Relaxed structures from a DFT study of Si on C's site at the Si core of the Frank partial of vacancy type in SiC (P63mc)

They can include metastable forms and reference structures, such as a clean host or a free molecule. Learned potentials proposed many of the starting structures, and made any amorphous part.

The defect in the dipole's cell (C359Si361), relaxed in r2SCAN:
720
Lattice="15.9459 -19.0004 0.0069 16.0182 19.0004 0.1043 0 0 12.3107" pbc="T T T"
Si 19.467 -8.444 0.049
C 14.191 -6.487 0.05
C 21.247 -9.007 0.052
Si 24.797 -8.05 0.067
C 19.468 -6.56 0.071
Si 15.976 -5.931 0.068
Si 21.221 -5.888 0.076
C 16.023 -4.061 0.103
C 21.225 -4.029 0.092
C 10.708 -3.705 0.067
Si 17.785 -3.442 0.107
Si 12.547 -3.335 0.102
C 17.862 -1.568 0.142
Si 21.335 -0.93 0.138
C 8.991 2.864 0.119
Si 21.246 4 0.14
Si 16.031 4.057 0.149
C 10.69 5.603 0.116
Si 7.12 5.743 0.067
C 16.01 5.931 0.121
C 21.275 5.86 0.106
Si 12.459 6.373 0.118
Si 17.77 6.573 0.112
C 7.127 7.649 0.066
C 12.469 8.251 0.097
C 17.768 8.465 0.09
Si 10.66 8.677 0.088
Si 15.991 9.079 0.09
C 10.663 10.558 0.069
C 12.69 -1.51 0.184
Si 10.98 -0.869 0.234
Si 16.125 -0.936 0.155
C 16.12 0.929 0.183
Si 14.386 1.55 0.202
Si 19.542 1.55 0.215
C 14.293 3.41 0.159
C 19.493 3.422 0.151
Si 10.735 3.745 0.153
C 11.044 0.919 0.292
C 21.296 0.912 0.285
Si 9.224 1.025 0.398
Si 6.36 0.232 1.224
C 4.5 -0.356 1.346
C 7.999 -3.314 1.407
C 2.632 -2.9 1.446
Si 4.461 -2.304 1.419
Si 0.81 0.326 1.427
Si 25.246 0.496 1.366
C 16.795 -16.75 1.471
C 18.623 -14.2 1.521
C 13.252 -14.015 1.503
Si 15.045 -13.476 1.514
Si 20.41 -13.521 1.549
C 15.048 -11.562 1.544
C 9.73 -11.091 1.52
Si 13.289 -10.816 1.537
C 7.945 -8.38 1.502
Si 11.513 -8.142 1.539
C 6.165 -5.67 1.477
Si 7.97 -5.219 1.462
C 30.923 -0.303 1.542
Si 27.458 0.551 1.502
C 6.354 2.285 1.48
Si 2.674 2.879 1.47
C 20.402 -11.593 1.576
Si 18.608 -11 1.563
C 18.594 -9.103 1.582
C 13.265 -8.926 1.555
C 23.921 -8.756 1.604
Si 16.826 -8.459 1.578
Si 22.111 -8.323 1.599
C 16.836 -6.571 1.604
C 22.101 -6.461 1.613
C 11.517 -6.261 1.557
Si 18.6 -5.945 1.614
Si 13.336 -5.83 1.591
Si 23.849 -5.745 1.608
C 18.632 -4.072 1.641
C 13.394 -3.982 1.637
C 23.804 -3.934 1.609
Si 15.177 -3.418 1.648
Si 20.381 -3.421 1.641
Si 9.817 -3.008 1.609
Si 25.471 -3.02 1.605
C 29.121 -2.936 1.572
Si 24.044 -1.282 1.599
C 27.412 2.564 1.565
Si 29.221 3.059 1.577
Si 8.041 3.306 1.632
Si 23.886 3.801 1.583
C 8.032 5.216 1.619
C 23.932 5.652 1.591
Si 25.756 6.01 1.606
Si 9.779 6.094 1.647
Si 20.413 6.515 1.641
C 9.798 7.977 1.629
Si 7.982 8.367 1.608
C 15.123 8.423 1.633
C 20.416 8.396 1.621
Si 23.994 8.732 1.61
Si 13.329 8.94 1.631
Si 18.654 9.08 1.624
C 13.319 10.84 1.61
C 18.641 10.979 1.606
Si 11.509 11.295 1.605
Si 22.202 11.421 1.602
Si 16.858 11.634 1.605
C 11.496 13.212 1.595
C 16.842 13.556 1.585
Si 13.219 14.085 1.585
Si 18.64 14.175 1.577
Si 14.985 16.756 1.558
C 15.273 -1.554 1.694
C 20.468 -1.558 1.675
Si 13.547 -0.915 1.721
Si 18.715 -0.943 1.686
C 18.68 0.923 1.731
Si 16.948 1.562 1.719
C 11.68 3.321 1.704
C 16.893 3.439 1.69
C 22.096 3.354 1.683
Si 13.41 3.989 1.694
Si 18.638 4.057 1.685
C 13.372 5.84 1.661
C 18.64 5.933 1.654
Si 15.125 6.537 1.656
C 9.95 -1.178 1.802
C 13.567 0.927 1.752
Si 11.828 1.507 1.806
Si 22.133 1.515 1.897
C 8.766 -0.068 2.046
C 7.285 -0.558 2.612
Si 7.182 -2.507 2.901
Si 3.576 0.307 2.919
C 14.061 -16.683 3.01
Si 15.889 -16.092 3.017
C 15.922 -14.168 3.049
Si 12.389 -13.286 3.046
Si 8.846 -7.843 3.041
C 8.832 -5.944 3.019
Si 5.313 -4.944 3.008
C 5.348 -3.001 2.968
C 1.733 -0.323 2.958
C 3.594 2.238 3.001
Si 5.41 2.907 3.028
Si 17.719 -13.555 3.065
C 17.719 -11.638 3.096
C 12.388 -11.374 3.072
Si 15.945 -10.967 3.09
Si 21.264 -10.893 3.125
Si 10.639 -10.562 3.061
C 15.934 -9.073 3.111
C 21.247 -9.007 3.134
C 10.6 -8.671 3.071
Si 14.176 -8.364 3.102
Si 19.467 -8.444 3.129
Si 24.797 -8.051 3.145
C 14.191 -6.487 3.128
C 24.797 -6.183 3.145
Si 15.976 -5.931 3.147
Si 10.66 -5.568 3.095
Si 26.519 -5.272 3.14
C 10.708 -3.705 3.145
C 26.494 -3.337 3.136
Si 28.177 -2.339 3.109
C 28.157 -0.269 3.086
Si 30.017 0.36 3.098
C 24.703 3.177 3.147
Si 26.549 3.336 3.119
C 5.387 4.869 3.081
C 26.611 5.263 3.139
Si 7.12 5.743 3.145
Si 23.074 6.338 3.143
C 7.127 7.649 3.144
C 23.075 8.213 3.147
C 10.663 10.558 3.146
C 21.303 10.852 3.144
C 15.974 10.982 3.148
Si 14.174 11.551 3.145
Si 19.538 11.59 3.141
C 14.149 13.493 3.127
C 19.529 13.509 3.12
Si 15.931 14.188 3.121
C 15.911 16.117 3.1
Si 17.735 16.752 3.087
C 19.468 -6.56 3.151
Si 21.22 -5.888 3.156
C 16.023 -4.061 3.182
C 21.222 -4.028 3.179
Si 17.785 -3.442 3.188
Si 22.954 -3.369 3.166
Si 12.547 -3.335 3.18
C 17.863 -1.568 3.225
C 23.073 -1.486 3.176
Si 16.125 -0.936 3.235
Si 21.305 -0.933 3.235
Si 24.337 1.372 3.156
C 8.991 2.864 3.197
C 14.293 3.41 3.237
C 19.488 3.42 3.226
Si 10.735 3.745 3.231
Si 21.247 3.993 3.218
Si 16.03 4.057 3.226
C 10.69 5.603 3.194
C 16.01 5.931 3.198
C 21.275 5.855 3.18
Si 12.459 6.373 3.196
Si 17.769 6.573 3.19
C 12.469 8.251 3.175
C 17.768 8.465 3.167
Si 10.661 8.677 3.166
Si 21.32 8.962 3.156
Si 15.991 9.079 3.168
C 12.69 -1.51 3.262
Si 10.98 -0.869 3.311
C 16.121 0.93 3.264
Si 19.5 1.545 3.285
Si 14.386 1.55 3.281
C 11.044 0.919 3.37
C 21.208 0.894 3.357
Si 9.224 1.024 3.475
Si 6.36 0.232 4.302
C 4.5 -0.356 4.424
Si 7.97 -5.219 4.54
C 7.999 -3.314 4.484
C 2.632 -2.901 4.524
Si 4.461 -2.304 4.496
Si 0.811 0.325 4.511
C 25.281 0.432 4.526
Si 2.673 2.878 4.549
C 16.794 -16.751 4.55
C 18.623 -14.201 4.6
C 13.236 -14.034 4.58
Si 15.036 -13.486 4.593
Si 20.41 -13.521 4.628
C 15.043 -11.568 4.622
C 9.732 -11.088 4.597
Si 18.608 -11 4.642
Si 13.287 -10.818 4.616
C 13.264 -8.927 4.634
C 7.944 -8.379 4.579
Si 11.513 -8.143 4.617
C 11.517 -6.261 4.635
C 6.165 -5.669 4.554
Si 24.205 -1.112 4.643
C 30.928 -0.305 4.631
Si 27.212 0.528 4.578
C 6.354 2.285 4.558
C 27.371 2.521 4.646
Si 14.984 16.754 4.639
C 20.401 -11.593 4.655
C 18.594 -9.102 4.662
C 23.923 -8.755 4.683
Si 16.826 -8.459 4.657
Si 22.115 -8.316 4.677
C 16.837 -6.571 4.683
C 22.112 -6.449 4.691
Si 18.601 -5.944 4.693
Si 13.336 -5.83 4.67
Si 23.864 -5.73 4.687
C 18.632 -4.071 4.723
C 13.394 -3.982 4.715
C 23.841 -3.913 4.69
Si 15.177 -3.418 4.727
Si 20.379 -3.417 4.727
Si 9.817 -3.008 4.687
Si 25.488 -2.981 4.673
C 29.118 -2.937 4.653
Si 29.195 3.029 4.656
Si 8.041 3.306 4.71
Si 23.872 3.847 4.679
C 8.032 5.216 4.697
C 23.927 5.682 4.687
C 13.372 5.84 4.739
C 18.639 5.933 4.731
Si 25.756 6.016 4.682
Si 9.779 6.094 4.724
Si 15.125 6.537 4.733
Si 20.413 6.513 4.718
C 9.798 7.977 4.707
Si 7.982 8.368 4.686
C 15.123 8.423 4.711
C 20.417 8.395 4.698
Si 23.993 8.732 4.688
Si 13.329 8.94 4.709
Si 18.654 9.08 4.701
C 13.319 10.84 4.687
C 18.641 10.978 4.684
Si 11.509 11.295 4.683
Si 22.202 11.421 4.68
Si 16.858 11.634 4.682
C 11.495 13.211 4.672
C 16.842 13.556 4.663
Si 13.219 14.085 4.664
Si 18.64 14.175 4.655
C 15.272 -1.554 4.773
C 20.462 -1.557 4.771
Si 13.547 -0.915 4.799
Si 18.712 -0.941 4.773
C 13.566 0.927 4.831
C 18.677 0.925 4.823
Si 16.947 1.563 4.806
C 11.68 3.321 4.782
C 16.892 3.439 4.768
C 22.093 3.365 4.755
Si 13.41 3.99 4.772
Si 18.638 4.057 4.761
C 9.95 -1.178 4.88
Si 11.828 1.507 4.884
Si 22.177 1.51 4.876
C 8.766 -0.067 5.123
C 7.285 -0.558 5.69
C 5.348 -3.001 6.046
Si 7.182 -2.507 5.978
C 1.734 -0.324 6.037
Si 3.577 0.306 5.997
Si 24.509 1.263 5.983
C 14.048 -16.691 6.086
Si 15.881 -16.097 6.094
C 15.917 -14.172 6.127
Si 17.716 -13.557 6.142
Si 12.382 -13.296 6.124
C 12.382 -11.382 6.15
Si 10.637 -10.562 6.14
C 10.599 -8.672 6.15
Si 8.846 -7.842 6.118
C 8.831 -5.943 6.096
Si 5.313 -4.944 6.085
C 28.084 -0.271 6.132
C 3.594 2.237 6.079
Si 5.41 2.907 6.106
C 17.717 -11.639 6.173
Si 15.943 -10.97 6.167
Si 21.264 -10.89 6.202
C 15.933 -9.075 6.188
C 21.25 -9.003 6.21
Si 14.176 -8.365 6.18
Si 19.471 -8.44 6.206
Si 24.798 -8.05 6.224
C 19.476 -6.552 6.228
C 14.191 -6.487 6.206
C 24.8 -6.181 6.224
Si 15.976 -5.931 6.225
Si 21.231 -5.875 6.233
Si 10.659 -5.568 6.173
Si 26.519 -5.271 6.217
C 10.708 -3.704 6.222
Si 22.985 -3.329 6.225
C 26.49 -3.337 6.211
Si 28.163 -2.335 6.185
C 23.146 -1.434 6.207
Si 29.979 0.355 6.16
C 24.689 3.094 6.186
Si 26.545 3.325 6.195
C 5.387 4.869 6.159
C 26.599 5.25 6.217
Si 7.12 5.743 6.223
Si 23.069 6.351 6.225
C 7.127 7.649 6.222
C 23.072 8.221 6.228
C 17.767 8.466 6.244
Si 10.661 8.677 6.243
Si 21.318 8.966 6.233
Si 15.991 9.079 6.245
C 10.663 10.558 6.224
C 21.302 10.854 6.221
C 15.974 10.982 6.225
Si 14.174 11.551 6.222
Si 19.537 11.59 6.219
C 14.148 13.492 6.205
C 19.529 13.509 6.198
Si 15.93 14.187 6.199
C 15.909 16.116 6.179
Si 17.735 16.751 6.165
C 16.022 -4.061 6.26
C 21.246 -4.009 6.253
Si 17.784 -3.441 6.267
Si 12.546 -3.334 6.258
C 17.859 -1.568 6.306
C 12.689 -1.51 6.34
Si 16.123 -0.936 6.315
Si 21.352 -0.916 6.299
C 16.117 0.93 6.345
C 8.991 2.864 6.275
C 14.292 3.41 6.315
C 19.49 3.423 6.302
Si 10.735 3.745 6.309
Si 21.246 3.993 6.289
Si 16.029 4.058 6.304
C 10.691 5.603 6.271
C 16.009 5.931 6.276
C 21.274 5.857 6.258
Si 12.459 6.373 6.274
Si 17.768 6.573 6.266
C 12.469 8.251 6.252
Si 10.98 -0.869 6.389
C 11.044 0.919 6.448
C 21.289 0.919 6.412
Si 14.385 1.551 6.361
Si 19.543 1.551 6.356
Si 9.224 1.025 6.553
Si 6.362 0.231 7.379
C 4.502 -0.356 7.501
C 25.29 0.445 7.52
C 16.79 -16.753 7.626
C 6.165 -5.669 7.632
Si 7.97 -5.219 7.618
C 7.999 -3.314 7.562
C 2.633 -2.901 7.601
Si 4.461 -2.304 7.574
Si 0.802 0.324 7.583
Si 27.207 0.525 7.648
C 6.355 2.284 7.635
Si 2.671 2.877 7.626
C 18.621 -14.202 7.677
C 13.234 -14.037 7.658
Si 15.033 -13.488 7.67
Si 20.409 -13.521 7.704
C 15.041 -11.57 7.699
C 20.401 -11.592 7.731
C 9.729 -11.091 7.675
Si 18.608 -10.999 7.719
Si 13.285 -10.821 7.693
C 18.596 -9.1 7.738
C 13.263 -8.929 7.711
Si 16.828 -8.458 7.733
C 7.945 -8.375 7.657
Si 11.512 -8.143 7.695
C 11.517 -6.261 7.712
Si 13.336 -5.83 7.747
C 29.113 -2.935 7.728
Si 24.226 -1.109 7.71
C 30.907 -0.307 7.698
C 27.37 2.521 7.723
Si 29.193 3.027 7.734
Si 23.87 3.813 7.736
C 23.928 5.659 7.747
C 16.843 13.555 7.74
Si 13.218 14.086 7.741
Si 18.64 14.175 7.732
Si 14.977 16.754 7.714
C 23.923 -8.755 7.759
Si 22.117 -8.313 7.754
C 16.84 -6.569 7.759
C 22.115 -6.445 7.768
Si 18.606 -5.94 7.77
Si 23.864 -5.721 7.762
C 18.64 -4.066 7.797
C 13.393 -3.982 7.793
C 23.842 -3.9 7.762
Si 15.176 -3.418 7.804
Si 20.391 -3.408 7.797
Si 9.816 -3.008 7.764
Si 25.494 -2.981 7.756
C 20.485 -1.545 7.833
Si 18.725 -0.939 7.842
Si 8.041 3.306 7.788
C 16.893 3.439 7.844
C 22.087 3.366 7.835
Si 13.41 3.99 7.85
Si 18.637 4.058 7.836
C 8.032 5.216 7.774
C 13.372 5.841 7.817
C 18.638 5.934 7.808
Si 25.751 6.01 7.76
Si 9.779 6.095 7.802
Si 15.125 6.537 7.811
Si 20.409 6.517 7.792
C 9.798 7.978 7.785
Si 7.982 8.368 7.763
C 15.123 8.423 7.789
C 20.414 8.399 7.774
Si 23.993 8.738 7.765
Si 13.329 8.94 7.787
Si 18.653 9.081 7.779
C 13.319 10.84 7.765
C 18.64 10.979 7.762
Si 11.509 11.296 7.761
Si 22.201 11.422 7.757
Si 16.857 11.634 7.76
C 11.495 13.214 7.75
C 15.27 -1.554 7.851
Si 13.545 -0.914 7.878
C 13.566 0.927 7.91
C 18.696 0.927 7.888
Si 16.957 1.562 7.877
C 11.68 3.321 7.86
C 9.95 -1.178 7.957
Si 11.828 1.507 7.962
Si 22.17 1.517 7.993
C 8.766 -0.068 8.201
C 7.285 -0.558 8.768
Si 24.495 1.273 8.959
C 5.348 -3.001 9.123
Si 7.182 -2.507 9.056
C 1.736 -0.325 9.107
Si 3.577 0.306 9.072
C 14.049 -16.691 9.163
Si 15.881 -16.097 9.171
C 15.917 -14.172 9.204
Si 17.716 -13.557 9.219
Si 12.382 -13.295 9.202
C 17.717 -11.639 9.25
C 12.383 -11.381 9.228
Si 15.942 -10.97 9.243
Si 10.637 -10.563 9.217
C 10.599 -8.672 9.227
Si 8.846 -7.841 9.197
C 8.831 -5.943 9.175
Si 5.313 -4.944 9.163
C 28.078 -0.271 9.207
Si 29.979 0.355 9.233
C 3.594 2.237 9.155
Si 5.41 2.907 9.182
C 24.692 3.098 9.248
C 5.387 4.869 9.236
Si 17.735 16.751 9.24
Si 21.264 -10.89 9.278
C 15.933 -9.075 9.264
C 21.25 -9.003 9.286
Si 14.176 -8.365 9.256
Si 19.471 -8.439 9.283
Si 24.798 -8.05 9.299
C 19.476 -6.551 9.305
C 14.192 -6.487 9.283
C 24.8 -6.181 9.297
Si 15.977 -5.93 9.3
Si 21.232 -5.873 9.31
Si 10.659 -5.568 9.251
Si 26.519 -5.27 9.296
C 16.024 -4.06 9.336
C 21.247 -4.006 9.328
C 10.707 -3.705 9.3
Si 17.786 -3.44 9.34
Si 12.546 -3.335 9.336
Si 22.987 -3.326 9.298
C 26.491 -3.336 9.294
Si 28.163 -2.335 9.264
C 23.148 -1.428 9.277
Si 26.543 3.328 9.269
C 26.599 5.251 9.295
C 10.691 5.603 9.349
Si 7.12 5.743 9.3
C 21.27 5.865 9.331
Si 23.067 6.353 9.289
Si 17.77 6.573 9.345
C 7.127 7.649 9.299
C 23.072 8.223 9.299
C 12.469 8.252 9.33
C 17.768 8.465 9.323
Si 10.661 8.678 9.321
Si 21.318 8.966 9.309
Si 15.991 9.079 9.323
C 10.664 10.559 9.302
C 21.302 10.854 9.299
C 15.974 10.982 9.303
Si 14.174 11.551 9.3
Si 19.537 11.59 9.297
C 14.148 13.492 9.282
C 19.529 13.51 9.276
Si 15.931 14.187 9.275
C 15.91 16.115 9.253
C 17.864 -1.566 9.376
C 12.688 -1.51 9.418
Si 16.127 -0.935 9.389
Si 21.352 -0.918 9.377
C 16.127 0.93 9.419
Si 14.39 1.551 9.437
Si 19.533 1.554 9.433
C 8.991 2.864 9.352
C 14.294 3.41 9.393
C 19.486 3.425 9.378
Si 10.735 3.745 9.386
Si 21.237 4.007 9.363
Si 16.032 4.057 9.382
C 16.01 5.93 9.354
Si 12.459 6.374 9.351
Si 10.979 -0.869 9.467
C 11.043 0.919 9.526
C 21.27 0.918 9.497
Si 9.223 1.025 9.631
Si 6.36 0.232 10.457
C 25.262 0.447 10.513
C 7.998 -3.314 10.64
C 4.5 -0.356 10.578
C 16.796 -16.751 10.702
C 13.236 -14.035 10.736
Si 15.035 -13.486 10.748
C 7.944 -8.379 10.735
C 6.165 -5.67 10.71
Si 7.969 -5.219 10.696
C 2.632 -2.901 10.678
Si 4.461 -2.304 10.651
Si 0.813 0.325 10.653
Si 27.202 0.537 10.718
C 6.354 2.285 10.713
Si 2.674 2.878 10.702
C 18.623 -14.201 10.753
Si 20.41 -13.521 10.781
C 15.042 -11.568 10.777
C 20.402 -11.593 10.808
C 9.731 -11.088 10.753
Si 18.608 -11 10.795
Si 13.286 -10.819 10.77
C 18.595 -9.101 10.813
C 13.264 -8.927 10.788
C 23.923 -8.755 10.836
Si 16.827 -8.458 10.809
Si 22.116 -8.315 10.83
Si 11.512 -8.143 10.772
C 16.838 -6.57 10.836
C 22.113 -6.449 10.845
C 11.517 -6.262 10.789
Si 18.603 -5.942 10.846
Si 13.336 -5.83 10.824
Si 23.864 -5.729 10.836
C 23.843 -3.912 10.832
Si 9.816 -3.008 10.842
Si 25.489 -2.98 10.838
C 29.118 -2.938 10.803
Si 24.213 -1.111 10.792
C 30.934 -0.306 10.761
C 27.37 2.522 10.797
Si 29.196 3.029 10.811
Si 23.863 3.851 10.79
C 23.924 5.685 10.81
Si 25.753 6.015 10.837
Si 7.982 8.368 10.84
Si 23.993 8.732 10.842
C 13.318 10.841 10.843
C 18.641 10.979 10.839
Si 11.509 11.296 10.839
Si 22.201 11.421 10.835
Si 16.858 11.634 10.838
C 11.494 13.214 10.829
C 16.842 13.556 10.818
Si 13.219 14.085 10.817
Si 18.64 14.175 10.81
Si 14.985 16.754 10.789
C 18.635 -4.069 10.872
C 13.394 -3.982 10.87
Si 15.177 -3.418 10.88
Si 20.383 -3.413 10.872
C 15.272 -1.554 10.925
C 20.472 -1.548 10.904
Si 18.72 -0.939 10.917
Si 8.041 3.307 10.865
C 11.68 3.321 10.937
C 16.895 3.439 10.924
C 22.076 3.391 10.904
Si 13.41 3.99 10.927
Si 18.64 4.057 10.917
C 8.032 5.216 10.852
C 13.372 5.841 10.894
C 18.641 5.933 10.888
Si 9.779 6.095 10.88
Si 15.125 6.537 10.889
Si 20.413 6.515 10.873
C 9.798 7.978 10.863
C 15.123 8.423 10.867
C 20.417 8.397 10.854
Si 13.329 8.94 10.864
Si 18.654 9.08 10.857
C 9.949 -1.178 11.035
Si 13.547 -0.915 10.953
C 13.567 0.927 10.984
C 18.701 0.928 10.972
Si 11.828 1.507 11.038
Si 16.959 1.563 10.958
Si 22.121 1.544 11.057
C 8.765 -0.068 11.279
C 7.284 -0.558 11.845
Si 24.363 1.38 11.832
Si 7.182 -2.507 12.134
C 14.062 -16.684 12.238
Si 15.89 -16.092 12.246
Si 5.313 -4.944 12.241
C 5.348 -3.001 12.201
C 1.733 -0.323 12.187
C 28.167 -0.27 12.249
Si 3.576 0.307 12.151
C 3.594 2.238 12.233
C 15.922 -14.168 12.281
Si 17.72 -13.555 12.296
Si 12.387 -13.288 12.281
C 17.719 -11.638 12.327
C 12.386 -11.376 12.305
Si 15.945 -10.967 12.32
Si 10.638 -10.562 12.295
C 15.934 -9.073 12.341
C 10.599 -8.671 12.305
Si 14.176 -8.364 12.334
Si 8.846 -7.843 12.274
C 8.832 -5.944 12.252
Si 10.66 -5.568 12.328
Si 28.178 -2.335 12.339
C 23.092 -1.496 12.331
Si 30.021 0.357 12.291
Si 5.41 2.907 12.26
C 24.691 3.154 12.285
Si 26.548 3.335 12.339
C 5.387 4.869 12.313
C 15.911 16.117 12.332
Si 17.735 16.752 12.319
Si 21.264 -10.892 12.355
C 24.797 -6.181 12.378
Si 26.518 -5.269 12.375
Si 22.96 -3.37 12.361
C 26.49 -3.331 12.373
C 26.606 5.258 12.373
Si 23.073 6.342 12.374
C 23.075 8.215 12.381
Si 21.32 8.963 12.389
C 21.303 10.852 12.377
C 15.974 10.982 12.381
Si 14.174 11.551 12.378
Si 19.538 11.59 12.375
C 14.149 13.493 12.359
C 19.529 13.509 12.353
Si 15.931 14.188 12.353
